Simulation summary

Ti₃Si₅C₈ (space group Pm, No. 6), P substitutional on C (P(C)) (site 3 of 8), site fraction 1/16
functional: PBEsol
remark: doubtful
total spin magnetic moment of the cell: 0.257 μB
maximum atom-resolved spin moment: 0.029 μB

Cs₃TeO₃F₃ (space group R3, No. 146), S substitutional on F (S(F)), site fraction 1/9
functional: PBEsol
total spin magnetic moment of the cell: 1 μB
maximum atom-resolved spin moment: 0.435 μB

ScMnO₃ (space group P2₁/c, No. 14), S substitutional on O (S(O)) (site 1 of 3), site fraction 1/24
functional: MS-B86bl
remark: not the ground state
total spin magnetic moment of the cell: 32 μB
maximum atom-resolved spin moment: 3.701 μB

RaB2SnO6 (space group R-3), neutral B interstitial, 40-atom cell
functional: r2SCAN
total spin magnetic moment of the cell: 1 μB
maximum atom-resolved spin moment: 0.569 μB

zinc-blende GaN, Cr substitutional on Ga (Cr(Ga)), Cr doping level: 6.25%
functional: r2SCAN
total spin magnetic moment of the cell: 2.926 μB
maximum atom-resolved spin moment: 2.418 μB

MgZn₃W₄O₁₆ (space group P2, No. 3), neutral Mg self-interstitial (Mgᵢ), 24-site supercell
functional: LDA
total spin magnetic moment of the cell: 0.000 μB
maximum atom-resolved spin moment: 0.000 μB

Sn3Ge3Si2 (space group Pmm2), Mn substituting for Si (next to 2 Ge and 2 Sn), 1 in 8
functional: r2SCAN
remark: doubtful: the moment doesn't fit the electron count, so bands are partly filled on this k-mesh
total spin magnetic moment of the cell: 3.667 μB
maximum atom-resolved spin moment: 3.933 μB

Fe₃SnC (space group Pm-3m, No. 221), In substitutional on Sn (In(Sn)), site fraction 1/8
functional: PBEsol
remark: doubtful
total spin magnetic moment of the cell: 0.937 μB

beta1-K₂UF₆, Ca substitutional on K (Ca(K)), Ca doping level: 16.7%
functional: r2SCAN-L
total spin magnetic moment of the cell: 7 μB
maximum atom-resolved spin moment: 2.286 μB

BaLa₂FeS₅ (space group I4/mcm, No. 140), Sb substitutional on Fe (Sb(Fe)), site fraction 1/4
functional: PBEsol
remark: doubtful: it relaxed to a cell whose proportions differ from the given one's by over 8%
total spin magnetic moment of the cell: 11 μB
maximum atom-resolved spin moment: 2.998 μB

MnSn₄Te₅ (space group I4, No. 79), neutral Te-site vacancy (V(Te)) (next to 1 Mn and 5 Sn), 30-site supercell
functional: LDA
remark: not the ground state; doubtful: the moment doesn't fit the electron count, so bands are partly filled on this k-mesh
total spin magnetic moment of the cell: 12.81 μB
maximum atom-resolved spin moment: 4.536 μB

Ca2ScSbO6 (space group P21/c), Sn substituting for Sb, 1 in 4
functional: PBEsol
total spin magnetic moment of the cell: 1 μB
maximum atom-resolved spin moment: 0.095 μB

CaNi₄O₈ (space group R-3m, No. 166), Si substitutional on O (Si(O)) (site 1 of 2), site fraction 1/16
functional: r2SCAN+rVV10
total spin magnetic moment of the cell: 8.027 μB
maximum atom-resolved spin moment: 1.531 μB

3R-MoS2 (space group R3m), Ge substituting for Mo, 1 in 16
functional: MS1
remark: doubtful: the moment doesn't fit the electron count, so bands are partly filled on this k-mesh
total spin magnetic moment of the cell: 1.895 μB
maximum atom-resolved spin moment: 0.232 μB

MnSe (space group Amm2, No. 38), Sb substitutional on Se (Sb(Se)) (5-fold site), site fraction 1/12
functional: PBEsol
remark: doubtful
total spin magnetic moment of the cell: 0.069 μB
maximum atom-resolved spin moment: 3.597 μB

HfSiO4 (space group I41/amd), Ir substituting for Hf, 1 in 8
functional: LDA
total spin magnetic moment of the cell: 1 μB
maximum atom-resolved spin moment: 0.588 μB

Cs₂TiP₂ (space group Ibam, No. 72), Nb substitutional on Ti (Nb(Ti)), site fraction 1/6
functional: PBEsol
total spin magnetic moment of the cell: 1 μB
maximum atom-resolved spin moment: 0.230 μB

KAlSiO4 (space group I-4), neutral Al vacancy, 28-atom cell
functional: TASK
total spin magnetic moment of the cell: 3 μB
maximum atom-resolved spin moment: 0.535 μB

Al₂B₆N₅P₃ (space group P3m1, No. 156), S substitutional on P (S(P)) (site 1 of 3), S doping level: 8.33%
functional: HSE06
remark: doubtful
total spin magnetic moment of the cell: 0.500 μB
maximum atom-resolved spin moment: 0.013 μB

ferroelectric LiTaO₃, Te substitutional on Ta (Te(Ta)), Te doping level: 25%
functional: r2SCAN+D3(BJ)
total spin magnetic moment of the cell: 1 μB
maximum atom-resolved spin moment: 0.166 μB

columbite TiO₂, Ag substitutional on Ti (Ag(Ti)), Ag doping level: 25%
functional: rSCAN
total spin magnetic moment of the cell: 0.941 μB
maximum atom-resolved spin moment: 0.306 μB

Ba₂LaRuO₆ (space group R-3, No. 148), Ga substitutional on Ru (Ga(Ru)), site fraction 1/4
functional: PBEsol
remark: not the ground state
total spin magnetic moment of the cell: 7 μB
maximum atom-resolved spin moment: 1.276 μB

chalcopyrite CuInTe₂, Ti substitutional on In (Ti(In)), site fraction 1/10
functional: LDA
remark: doubtful: the moment doesn't fit the electron count, so bands are partly filled on this k-mesh
total spin magnetic moment of the cell: 0.763 μB
maximum atom-resolved spin moment: 0.922 μB

low quartz (SiO₂), Na substitutional on Si (Na(Si)), site fraction 1/9
functional: LDA
total spin magnetic moment of the cell: 1 μB
maximum atom-resolved spin moment: 0.279 μB